[r²SCAN-D4//ωB97X-D3(BJ)] product complex for the gas-phase abstraction reaction MoBr4 + CH3 → MoBr3 + CH3Br, quartet (remark: not checked against measurements): enthalpy at 298 K relative to the separated reactants = -12.8 kJ/mol
[r²SCAN-D4//ωB97X-D3(BJ)] reactant-side complex along the gas-phase abstraction path from InCl3 + CH3 to InCl2 + CH3Cl, doublet (remark: not checked against measurements): enthalpy at 298 K relative to the separated reactants = -46.3 kJ/mol
[r²SCAN-D4//ωB97X-D3(BJ)] product complex of the gas-phase reaction Al(CH3CH(CH3)O)(CH3)2 + Si(OH)(OSiH3)3 → Al(CH3)2(OH) + Si(OSiH3)3(OCH(CH3)2), singlet; second reactant: a molecular model of a lone silanol; surface modeled: silica (remark: not checked against measurements): enthalpy at 298 K relative to the separated reactants = -107.0 kJ/mol
[PW6B95-D3(BJ)//ωB97X-D3(BJ)] intermediate of the gas-phase abstraction Ta(CH3)3Cl2 + SiH3 → Ta(CH3)3Cl + SiH3Cl, doublet, with both the old and the new bonds (remark: not checked against measurements; strong spin-orbit coupling is left out): enthalpy at 298 K relative to the separated reactants = -31.3 kJ/mol
[r²SCAN-D4//ωB97X-D3(BJ)] association complex formed by IrCl3 and Zn(C2H5)2 in the gas phase before they exchange ligands to yield Ir(C2H5)Cl2 and Zn(C2H5)Cl, triplet (remark: not checked against measurements; strong spin-orbit coupling is left out): enthalpy at 298 K relative to the separated reactants = -60.1 kJ/mol
[PBE0-D3(BJ)//ωB97X-D3(BJ)] reactant complex of the gas-phase reaction Hf(CH3)2Cp2 + Si(OH)(CH3)(OSiH3)2 → Hf(OSi(CH3)(OSiH3)2)(CH3)Cp2 + CH4, singlet; second reactant: a molecular model of a silanol beside a methyl; surface modeled: a low-k organosilicate (remark: not checked against measurements): enthalpy at 298 K relative to the separated reactants = -30.5 kJ/mol
[PW6B95-D3(BJ)//ωB97X-D3(BJ)] pre-reactive complex for the oxidative addition reaction Mo(CO)5 + CH3CH2I → Mo(C2H5)I(CO)5 in the gas phase, singlet (remark: not checked against measurements): enthalpy at 298 K relative to the separated reactants = -96.2 kJ/mol
[PW6B95-D3(BJ)//ωB97X-D3(BJ)] reactant complex of the gas-phase oxidative addition Ir(EtCp) + H2O → IrH(EtCp)(OH), triplet (remark: not checked against measurements; strong spin-orbit coupling is left out): enthalpy at 298 K relative to the separated reactants = -82.1 kJ/mol